{"compound": "orthorhombic bismuth manganese iridium oxide Bi2MnIrO8", "space_group": "Cmmm", "method": "r²SCAN+U", "elastic constant C44 [GPa]": 37.4, "elastic constant C55 [GPa]": 101, "elastic constant C66 [GPa]": 26.5}
{"compound": "Ti3MoGa2", "space_group": "Cmmm", "method": "r2SCAN meta-GGA", "elastic constant C44 [GPa]": 102, "elastic constant C55 [GPa]": 110, "elastic constant C66 [GPa]": 49.0}
{"compound": "monoclinic calcium cobalt nickel carbide Ca4CoNi2C5", "space_group": "C2/m", "method": "r2SCAN meta-GGA", "elastic constant C44 [GPa]": 32.5, "elastic constant C55 [GPa]": 79.2, "elastic constant C66 [GPa]": 11.2, "elastic constant C15 [GPa]": -21.2, "elastic constant C25 [GPa]": 0.0, "elastic constant C35 [GPa]": -18.6}
{"compound": "trigonal strontium calcium telluride Sr2CaTe3", "space_group": "P-3m1", "method": "r²SCAN+rVV10", "elastic constant C11 [GPa]": 68.5, "elastic constant C12 [GPa]": 19.4, "elastic constant C13 [GPa]": 26.6, "elastic constant C33 [GPa]": 62.1, "elastic constant C44 [GPa]": 32.3, "elastic constant C14 [GPa]": 10.2}
{"compound": "triclinic Sr8Rh2Pd intermetallic", "space_group": "P-1", "method": "r2SCAN meta-GGA", "elastic constant C45 [GPa]": 0.8, "elastic constant C46 [GPa]": 0.1, "elastic constant C56 [GPa]": -1.3}
{"compound": "V6IrPd", "space_group": "Pm-3", "method": "r2SCAN meta-GGA", "elastic constant C11 [GPa]": 426, "elastic constant C12 [GPa]": 137, "elastic constant C44 [GPa]": 88.3}
{"compound": "orthorhombic Ni7Pt3 intermetallic", "space_group": "Pmm2", "method": "r2SCAN meta-GGA", "elastic constant C44 [GPa]": 134, "elastic constant C55 [GPa]": 77.3, "elastic constant C66 [GPa]": 138}
{"compound": "triclinic barium titanium nitride Ba4TiN4", "space_group": "P-1", "method": "r2SCAN meta-GGA", "elastic constant C44 [GPa]": 20.3, "elastic constant C55 [GPa]": 22.0, "elastic constant C66 [GPa]": 20.7, "elastic constant C14 [GPa]": -6.0, "elastic constant C15 [GPa]": 15.2, "elastic constant C16 [GPa]": -9.7}
{"compound": "tetragonal scandium palladium telluride ScPd5Te", "space_group": "P4/mmm", "method": "r2SCAN meta-GGA", "elastic constant C11 [GPa]": 176, "elastic constant C12 [GPa]": 105, "elastic constant C13 [GPa]": 125, "elastic constant C33 [GPa]": 165, "elastic constant C44 [GPa]": 62.8, "elastic constant C66 [GPa]": 56.1}
{"compound": "rhombohedral Au4GeP10", "space_group": "R3m", "method": "r2SCAN meta-GGA", "elastic constant C11 [GPa]": 161, "elastic constant C12 [GPa]": 68.7, "elastic constant C13 [GPa]": 45.7, "elastic constant C33 [GPa]": 187, "elastic constant C44 [GPa]": 42.2, "elastic constant C14 [GPa]": 14.8}
{"compound": "tetragonal Ni4Ir3 intermetallic", "space_group": "I4/mmm", "method": "r2SCAN meta-GGA", "elastic constant C11 [GPa]": 468, "elastic constant C12 [GPa]": 161, "elastic constant C13 [GPa]": 198, "elastic constant C33 [GPa]": 305, "elastic constant C44 [GPa]": 178, "elastic constant C66 [GPa]": 131}
{"compound": "triclinic Mg2In3Ga2 intermetallic", "space_group": "P-1", "method": "r2SCAN meta-GGA", "elastic constant C11 [GPa]": 70.5, "elastic constant C12 [GPa]": 39.7, "elastic constant C13 [GPa]": 39.9, "elastic constant C22 [GPa]": 60.6, "elastic constant C23 [GPa]": 43.8, "elastic constant C33 [GPa]": 67.1}
{"compound": "tetragonal ZrTi2Mo intermetallic", "space_group": "P4/mmm", "method": "r2SCAN meta-GGA", "remark": "elastically unstable", "elastic constant C11 [GPa]": 208, "elastic constant C12 [GPa]": 82.8, "elastic constant C13 [GPa]": 99.1, "elastic constant C33 [GPa]": 141, "elastic constant C44 [GPa]": -24.2, "elastic constant C66 [GPa]": 34.1}
{"compound": "monoclinic NbPd4In intermetallic", "space_group": "C2/m", "method": "r2SCAN meta-GGA", "elastic constant C11 [GPa]": 293, "elastic constant C12 [GPa]": 119, "elastic constant C13 [GPa]": 133, "elastic constant C22 [GPa]": 213, "elastic constant C23 [GPa]": 160, "elastic constant C33 [GPa]": 248}
{"compound": "tetragonal La3TaPd12 intermetallic", "space_group": "P4/mmm", "method": "r2SCAN meta-GGA", "elastic constant C11 [GPa]": 209, "elastic constant C12 [GPa]": 98.7, "elastic constant C13 [GPa]": 100, "elastic constant C33 [GPa]": 200, "elastic constant C44 [GPa]": 58.1, "elastic constant C66 [GPa]": 64.2}
{"compound": "triclinic C24H27N3O8SZn", "space_group": "P1", "method": "r²SCAN+rVV10", "elastic constant C11 [GPa]": 26.6, "elastic constant C12 [GPa]": 14.5, "elastic constant C13 [GPa]": 10.3, "elastic constant C22 [GPa]": 31.0, "elastic constant C23 [GPa]": 27.4, "elastic constant C33 [GPa]": 44.8}